rVV10 predicts that a Sb-for-Bi substitution (site 3 of 4) in Bi4Se3Te3 [Cm] (1 out of 12) has a cell length a of 7.534 Å, a b of 4.349 Å, a c lattice constant of 20.18 Å, an average distance from the dopant site to its 6 nearest neighbors of 3.088 Å and a relative change in mean atomic volume of -0.438 %. DFT-LDA gives a two-dimensional (2D) nanosheet of TiS3 (titanium trisulfide) an ionization potential (IP) of 5.54 eV. GGA-PBEsol gives the (11-20) surface of RbLaS2 [R-3m] (8.5 Å film) an ionization potential (IP) of 4.35 eV. r2SCANh gives a Cl-for-Se substitution in wurtzite zinc selenide [P63mc] (1 out of 18) a calculated largest energy gap near the Fermi level of 2.104 eV, a calculated highest occupied to lowest unoccupied eigenvalue gap of 0.000 eV, a net magnetic moment of the simulation cell (spin only) of 1 Bohr magnetons and a largest single-site spin moment (m_max) of 0.035 Bohr magnetons. Experiment gives undoped ZnSe (wurtzite, P63mc) a band gap of 2.8 eV.